Relaxed structures from a DFT study of B on N's site at the perfect screw dislocation in BN (F-43m)

They can include metastable forms and reference structures, such as a clean host or a free molecule. Learned potentials proposed many of the starting structures, and made any amorphous part.

The defect in the dipole's cell (B289N287), relaxed in r2SCAN:
576
Lattice="13.5706 -12.5353 1.2763 13.1723 12.5353 -1.2763 0 0 10.2107" pbc="T T T"
N 7.893 5.994 -0.605
B 9.381 6.501 -0.478
N 9.38 8.05 -0.455
N 10.88 3.888 -0.351
N 16.782 6.029 -0.358
B 18.261 6.555 -0.434
N 15.316 3.931 -0.272
B 12.354 4.421 -0.309
B 16.783 4.47 -0.328
N 12.348 5.984 -0.334
B 13.82 6.521 -0.311
N 13.814 8.084 -0.286
B 10.854 8.578 -0.341
B 15.283 8.622 -0.28
N 10.849 10.133 -0.255
N 13.873 1.823 -0.152
B 15.327 2.367 -0.189
N 15.265 10.187 -0.203
B 12.302 10.676 -0.174
N 12.475 -0.291 0.038
N 16.867 -0.236 0.026
B 9.505 0.196 0.014
B 25.086 0.22 0.005
B 2.742 0.277 0.013
B 13.915 0.254 -0.012
B 16.924 -1.808 0.198
N 8.152 -0.384 0.249
B 7.048 0.388 0.242
N 2.711 1.837 0.151
B 4.161 2.396 0.244
N 11.046 -2.4 0.259
N 4.164 3.95 0.334
N 9.571 -4.484 0.457
B 19.952 -3.901 0.513
N 19.946 -2.337 0.464
B 8.083 -1.858 0.483
N 7.13 1.865 0.505
B 22.015 2.329 0.481
N 22.005 3.893 0.509
B 5.644 4.477 0.455
B 7.141 6.535 0.601
B 6.573 -3.899 0.765
N 6.571 -2.335 0.813
B 21.456 -1.861 0.795
N 20.498 1.864 0.768
B 8.649 2.333 0.793
N 8.643 3.894 0.764
B 19.005 4.476 0.817
N 10.126 5.972 0.845
N 19.01 6.028 0.794
N 5.086 -4.419 0.863
N 17.528 3.953 0.936
B 10.131 4.413 0.866
B 11.603 6.501 0.92
B 16.037 6.545 0.941
N 11.6 8.06 0.947
N 21.521 -0.387 1.028
B 20.418 0.386 1.032
B 17.527 2.398 1.026
N 13.102 3.906 1
B 14.57 4.445 0.993
N 14.565 6.008 0.966
N 16.032 8.108 0.963
B 13.067 8.598 1.001
B 3.55 -1.808 1.08
N 11.661 1.798 1.083
N 16.077 1.851 1.11
B 13.118 2.339 1.082
N 13.054 10.161 1.08
B 14.509 10.704 1.117
N 25.844 -0.296 1.24
N 3.497 -0.237 1.248
N 10.29 -0.32 1.347
N 14.67 -0.265 1.305
N 19.067 -0.206 1.298
B 0.542 0.248 1.285
B 11.716 0.224 1.271
B 22.875 0.19 1.263
B 4.921 0.323 1.329
B 16.111 0.283 1.256
B 14.712 -1.835 1.441
N 11.855 -10.743 1.466
B 13.314 -10.207 1.463
N 13.294 -8.64 1.543
B 14.769 -8.116 1.543
B 13.257 -3.937 1.544
N 13.254 -2.382 1.481
B 10.297 -1.878 1.531
N 4.905 1.88 1.521
N 14.763 -6.543 1.599
B 11.775 -6.036 1.618
B 16.261 -5.991 1.628
N 11.794 -4.479 1.61
N 16.237 -4.431 1.596
B 17.718 -3.897 1.636
N 17.691 -2.326 1.553
B 19.161 -1.795 1.583
N 22.793 1.775 1.597
B 10.318 -8.129 1.683
N 10.312 -6.566 1.706
N 8.835 -2.419 1.705
B 6.366 2.412 1.706
N 19.232 -6.507 1.751
B 8.826 -3.95 1.776
N 6.391 3.947 1.781
B 7.325 -5.999 1.949
N 20.709 -4.443 1.873
B 21.25 4.439 1.876
N 7.892 5.995 1.948
N 7.328 -4.444 1.957
N 19.755 3.946 2.045
B 7.888 4.441 1.952
B 22.204 -3.951 2.055
N 22.21 -2.42 2.126
B 19.734 2.411 2.12
B 9.38 6.501 2.075
B 18.262 6.555 2.119
N 9.38 8.05 2.098
B 4.335 -3.897 2.198
B 5.786 -1.794 2.247
N 9.428 1.779 2.23
N 10.879 3.887 2.201
B 12.354 4.421 2.243
B 16.784 4.47 2.225
N 12.348 5.984 2.218
N 16.783 6.029 2.195
B 13.82 6.521 2.242
B 10.854 8.579 2.212
N 4.317 -2.326 2.278
B 23.67 -1.882 2.301
N 18.275 1.879 2.304
B 10.895 2.317 2.283
N 15.316 3.931 2.28
N 13.814 8.084 2.267
B 15.283 8.622 2.273
N 10.85 10.134 2.298
N 13.874 1.823 2.4
B 15.327 2.367 2.364
N 15.265 10.188 2.35
B 12.304 10.678 2.38
N 1.298 -0.264 2.523
N 23.658 -0.325 2.482
N 5.696 -0.205 2.529
B 13.915 0.253 2.541
B 18.293 0.324 2.498
N 12.475 -0.293 2.588
N 16.868 -0.235 2.579
B 9.505 0.195 2.566
B 25.082 0.217 2.558
B 2.739 0.282 2.57
N 14.069 -10.726 2.695
B 15.532 -10.192 2.717
B 13.914 -6.01 2.723
B 12.501 -1.859 2.732
N 2.705 1.85 2.711
B 11.085 -10.228 2.82
N 15.521 -8.651 2.782
N 11.046 -2.402 2.811
N 15.464 -2.353 2.759
B 16.926 -1.807 2.752
N 8.151 -0.385 2.801
B 7.048 0.389 2.795
B 4.157 2.402 2.799
N 11.064 -8.655 2.898
B 12.535 -8.142 2.852
B 16.989 -8.06 2.875
N 12.532 -6.567 2.888
N 17.033 -6.5 2.895
N 14.023 -4.493 2.873
B 11.046 -3.956 2.901
B 15.506 -3.924 2.85
N 4.159 3.957 2.889
B 9.566 -6.034 3.033
B 18.485 -5.98 2.977
N 9.571 -4.485 3.009
N 18.473 -4.413 2.966
N 19.949 -2.332 3.016
B 8.082 -1.858 3.036
B 22.016 2.331 3.036
B 5.641 4.481 3.009
B 19.954 -3.897 3.065
N 7.13 1.866 3.058
N 22.006 3.894 3.063
N 8.078 -6.541 3.156
B 7.139 6.537 3.157
B 6.573 -3.899 3.317
B 21.457 -1.858 3.347
N 20.499 1.867 3.322
B 8.649 2.333 3.345
N 8.642 3.894 3.317
N 19.009 6.028 3.347
N 5.086 -4.419 3.416
N 6.571 -2.336 3.366
B 10.13 4.413 3.419
B 19.005 4.477 3.37
N 10.125 5.972 3.398
N 17.529 3.953 3.489
B 14.57 4.445 3.546
N 14.565 6.008 3.518
B 11.603 6.501 3.473
B 16.038 6.545 3.493
N 11.6 8.06 3.5
N 16.032 8.108 3.516
B 3.55 -1.807 3.632
N 21.523 -0.384 3.582
B 20.42 0.39 3.585
N 11.661 1.798 3.634
B 13.118 2.339 3.634
B 17.528 2.399 3.579
N 13.102 3.906 3.552
B 13.068 8.598 3.554
N 13.054 10.162 3.633
N 16.077 1.852 3.663
B 14.509 10.705 3.669
N 25.846 -0.292 3.793
N 3.496 -0.234 3.801
B 11.716 0.224 3.822
B 22.876 0.193 3.816
B 0.543 0.253 3.839
B 16.111 0.284 3.809
N 10.29 -0.319 3.899
N 14.67 -0.263 3.857
N 19.071 -0.2 3.85
B 4.921 0.325 3.881
N 11.847 -10.753 4.019
B 13.298 -10.217 4.014
B 14.719 -8.172 3.998
N 13.252 -2.377 4.027
B 14.71 -1.833 3.992
N 13.268 -8.672 4.083
N 16.271 -4.39 4.149
B 13.26 -3.942 4.13
N 17.701 -2.311 4.106
B 10.296 -1.878 4.084
B 19.165 -1.786 4.134
N 4.905 1.881 4.073
B 10.32 -8.126 4.239
B 11.784 -6.032 4.208
B 16.325 -5.955 4.173
N 11.79 -4.476 4.165
B 17.724 -3.878 4.186
N 22.795 1.778 4.152
N 10.31 -6.564 4.26
B 14.873 -6.594 4.329
N 19.228 -6.505 4.312
B 8.825 -3.95 4.329
N 8.835 -2.419 4.257
B 6.366 2.413 4.258
N 6.39 3.947 4.335
N 20.71 -4.442 4.427
B 21.25 4.44 4.429
B 7.325 -5.999 4.502
N 7.327 -4.444 4.509
B 7.887 4.441 4.505
N 7.891 5.995 4.503
B 22.204 -3.95 4.608
N 19.755 3.947 4.598
B 9.379 6.502 4.628
N 22.211 -2.418 4.679
B 19.735 2.412 4.674
N 16.783 6.029 4.747
B 18.261 6.556 4.672
N 9.38 8.051 4.651
B 4.335 -3.896 4.751
N 4.317 -2.326 4.83
B 5.786 -1.793 4.799
N 9.428 1.779 4.782
B 10.895 2.317 4.835
N 10.879 3.887 4.754
N 15.316 3.932 4.833
B 12.354 4.421 4.796
B 16.784 4.471 4.777
N 12.348 5.984 4.771
B 13.82 6.521 4.795
N 13.814 8.085 4.819
B 10.854 8.579 4.765
B 15.283 8.623 4.825
B 23.671 -1.879 4.854
N 18.276 1.881 4.858
B 15.328 2.368 4.916
N 10.85 10.136 4.851
N 15.265 10.189 4.902
B 12.304 10.679 4.932
N 23.662 -0.319 5.036
N 13.874 1.824 4.952
N 1.299 -0.261 5.076
N 12.474 -0.289 5.14
N 5.696 -0.204 5.081
N 16.868 -0.23 5.132
B 9.505 0.195 5.119
B 25.088 0.225 5.111
B 2.738 0.287 5.12
B 13.915 0.256 5.092
B 18.293 0.326 5.051
N 14.069 -10.711 5.251
B 15.521 -10.164 5.277
N 15.465 -2.339 5.312
B 12.5 -1.854 5.283
B 16.926 -1.802 5.303
B 7.048 0.389 5.347
N 2.703 1.862 5.262
B 11.088 -10.22 5.374
N 15.512 -8.571 5.368
B 12.544 -8.108 5.411
B 16.994 -8.047 5.429
N 13.991 -4.408 5.426
B 15.486 -3.909 5.389
N 11.045 -2.398 5.363
N 8.151 -0.385 5.353
B 4.158 2.403 5.351
N 4.162 3.955 5.444
N 11.069 -8.649 5.455
N 12.497 -6.54 5.469
N 17.039 -6.496 5.493
B 13.954 -5.956 5.465
N 18.475 -4.411 5.525
B 11.045 -3.954 5.454
B 9.564 -6.033 5.588
B 18.491 -5.975 5.552
N 9.569 -4.484 5.563
B 19.955 -3.896 5.62
N 19.95 -2.332 5.571
B 8.082 -1.858 5.588
N 7.13 1.866 5.61
B 22.017 2.332 5.588
N 22.006 3.894 5.617
B 5.643 4.479 5.564
N 8.076 -6.54 5.71
B 7.141 6.536 5.714
B 6.573 -3.899 5.87
N 6.571 -2.335 5.918
B 21.458 -1.857 5.901
N 20.499 1.866 5.875
B 8.65 2.333 5.898
N 8.643 3.894 5.87
B 19.005 4.477 5.923
N 19.009 6.028 5.9
N 5.086 -4.419 5.968
N 17.529 3.954 6.042
B 10.131 4.413 5.971
N 10.125 5.972 5.951
B 11.603 6.501 6.025
B 16.038 6.545 6.046
N 21.525 -0.383 6.135
B 20.42 0.388 6.138
B 17.528 2.4 6.132
N 13.102 3.906 6.105
B 14.57 4.446 6.099
N 14.565 6.009 6.071
N 11.599 8.06 6.053
N 16.032 8.108 6.068
B 13.067 8.598 6.107
B 3.55 -1.806 6.184
N 11.661 1.799 6.187
N 16.077 1.854 6.216
B 13.118 2.341 6.187
N 13.054 10.162 6.185
B 14.509 10.705 6.221
N 25.847 -0.289 6.346
N 14.67 -0.257 6.41
N 3.496 -0.231 6.351
N 19.069 -0.204 6.404
B 11.716 0.227 6.375
B 22.878 0.195 6.369
B 0.543 0.256 6.392
B 4.921 0.325 6.433
B 16.111 0.287 6.361
B 14.708 -1.824 6.544
N 10.289 -0.318 6.452
N 11.858 -10.736 6.573
B 13.316 -10.191 6.571
N 13.246 -2.356 6.59
B 10.296 -1.876 6.636
N 4.906 1.88 6.625
N 13.297 -8.622 6.651
B 14.762 -8.072 6.66
N 14.764 -6.517 6.729
B 11.776 -6.031 6.748
B 16.247 -5.985 6.723
N 11.785 -4.466 6.722
N 16.234 -4.424 6.699
B 13.257 -3.912 6.671
B 17.714 -3.895 6.738
N 17.692 -2.323 6.658
B 19.161 -1.793 6.688
N 22.797 1.78 6.704
B 10.319 -8.122 6.793
N 10.302 -6.561 6.823
N 8.834 -2.418 6.81
B 6.367 2.412 6.811
N 19.23 -6.506 6.873
B 8.824 -3.949 6.882
N 6.391 3.946 6.888
N 20.709 -4.443 6.981
B 21.25 4.44 6.981
B 7.324 -5.999 7.055
N 7.327 -4.443 7.062
B 7.888 4.44 7.059
N 7.891 5.994 7.056
B 22.204 -3.95 7.161
N 22.211 -2.418 7.232
B 19.734 2.411 7.226
N 19.755 3.946 7.151
B 9.38 6.501 7.181
B 18.261 6.556 7.224
N 9.379 8.05 7.204
B 4.335 -3.896 7.303
N 9.428 1.779 7.335
N 10.88 3.887 7.306
B 12.354 4.421 7.348
B 16.784 4.471 7.33
N 12.348 5.984 7.323
N 16.782 6.03 7.3
B 13.82 6.521 7.347
B 10.854 8.579 7.318
N 4.317 -2.325 7.382
B 23.671 -1.879 7.406
B 5.786 -1.793 7.351
N 18.275 1.88 7.41
B 10.896 2.318 7.388
N 15.316 3.932 7.386
N 13.814 8.084 7.372
B 15.283 8.622 7.377
N 10.849 10.135 7.403
N 13.873 1.826 7.506
B 15.327 2.369 7.469
N 15.265 10.188 7.454
B 12.303 10.677 7.485
N 1.299 -0.262 7.627
N 23.662 -0.319 7.588
N 5.697 -0.205 7.633
B 13.915 0.258 7.646
B 18.292 0.324 7.603
N 12.473 -0.284 7.697
N 16.868 -0.233 7.684
B 9.505 0.196 7.671
B 25.088 0.224 7.664
B 2.74 0.284 7.674
N 14.072 -10.709 7.805
B 15.526 -10.163 7.839
B 12.498 -1.846 7.836
N 2.707 1.851 7.816
B 11.092 -10.218 7.926
N 15.514 -8.6 7.924
B 15.483 -3.911 7.942
N 11.044 -2.395 7.918
N 15.464 -2.345 7.864
B 16.924 -1.806 7.855
N 8.152 -0.384 7.906
B 7.048 0.389 7.9
B 4.159 2.399 7.903
N 11.073 -8.647 8.008
B 12.548 -8.111 7.963
B 16.986 -8.062 7.983
N 12.537 -6.547 7.999
N 16.989 -6.504 8.024
B 14.014 -6.006 7.981
N 14.009 -4.443 7.956
B 11.045 -3.951 8.002
N 4.161 3.953 7.995
B 9.563 -6.033 8.138
B 18.471 -5.98 8.096
N 9.568 -4.482 8.117
N 18.464 -4.419 8.075
N 19.946 -2.336 8.123
B 8.083 -1.857 8.141
B 22.018 2.331 8.139
B 5.641 4.476 8.115
B 19.951 -3.9 8.172
N 7.131 1.865 8.162
N 22.007 3.894 8.169
N 8.075 -6.54 8.264
B 7.137 6.535 8.263
B 6.573 -3.899 8.423
N 20.499 1.864 8.427
N 8.644 3.894 8.422
N 5.086 -4.419 8.521
N 6.571 -2.335 8.471
B 21.457 -1.86 8.453
B 8.65 2.333 8.451
B 10.131 4.412 8.524
B 19.005 4.477 8.476
N 10.127 5.972 8.503
N 19.009 6.028 8.453
N 17.528 3.953 8.594
N 14.565 6.009 8.623
B 11.604 6.501 8.578
B 16.037 6.545 8.599
N 11.6 8.06 8.605
N 16.032 8.108 8.621
B 3.551 -1.808 8.736
N 21.523 -0.386 8.687
B 20.419 0.387 8.69
N 11.66 1.8 8.741
B 13.118 2.341 8.74
B 17.527 2.398 8.684
N 13.102 3.907 8.658
B 14.57 4.446 8.651
B 13.067 8.598 8.659
N 13.054 10.16 8.738
N 16.077 1.852 8.768
B 14.509 10.703 8.774
N 25.846 -0.292 8.898
N 3.498 -0.237 8.903
B 11.715 0.229 8.929
B 22.876 0.193 8.921
B 0.543 0.251 8.944
B 16.111 0.284 8.914
N 10.289 -0.317 9.006
N 14.67 -0.262 8.963
N 19.068 -0.206 8.956
B 4.922 0.323 8.985
N 11.858 -10.738 9.126
B 13.316 -10.197 9.123
N 13.251 -2.37 9.137
B 14.709 -1.829 9.096
N 13.298 -8.629 9.206
B 14.769 -8.092 9.211
B 13.262 -3.932 9.212
N 17.691 -2.327 9.211
B 10.296 -1.876 9.188
B 19.16 -1.795 9.241
N 4.908 1.878 9.177
B 10.322 -8.124 9.342
N 14.763 -6.526 9.256
B 11.792 -6.033 9.288
B 16.243 -5.99 9.276
N 11.792 -4.473 9.269
N 16.233 -4.427 9.253
B 17.712 -3.897 9.292
N 22.796 1.777 9.255
N 10.314 -6.563 9.367
N 19.217 -6.508 9.417
B 8.825 -3.949 9.433
N 8.835 -2.417 9.363
B 6.367 2.411 9.363
N 6.392 3.945 9.438
N 20.706 -4.445 9.532
B 21.25 4.439 9.533
B 7.324 -5.999 9.607
N 7.327 -4.443 9.615
B 7.889 4.44 9.61
B 22.204 -3.952 9.714
N 19.755 3.946 9.703
N 22.209 -2.42 9.784
B 19.734 2.41 9.778
B 4.335 -3.896 9.856
N 4.317 -2.326 9.935
B 5.786 -1.794 9.905
N 9.428 1.779 9.888
B 10.895 2.318 9.941
B 23.67 -1.881 9.959
N 18.275 1.879 9.963
N 23.66 -0.322 10.14
N 1.299 -0.267 10.179
N 5.697 -0.206 10.187
B 18.292 0.322 10.156
N 14.072 -10.716 10.356
B 15.528 -10.175 10.389
N 15.465 -2.35 10.417
B 12.5 -1.856 10.385
B 11.091 -10.222 10.477
N 15.515 -8.609 10.471
B 12.547 -8.122 10.513
B 16.988 -8.067 10.536
N 12.539 -6.553 10.546
B 14.011 -6.014 10.507
N 14.011 -4.455 10.507
B 15.488 -3.915 10.498
N 11.072 -8.65 10.559
N 16.985 -6.508 10.572
B 18.472 -5.981 10.646
N 18.464 -4.42 10.626
B 11.045 -3.954 10.551
B 9.566 -6.034 10.686
N 8.078 -6.54 10.814
